Calculated properties

Sr2InTaO6 (space group I4/m) by Meep, on r²SCAN with the gap of HSE06 -> flat-lens zone efficiency η under 633 nm illumination 25.1 %
trigonal Mg<sub>2</sub>ZnP<sub>2</sub> (space group P3m1) by Meep, on r²SCAN with the gap of HSE06 -> flat-lens zone efficiency η under 633 nm illumination 82.8 %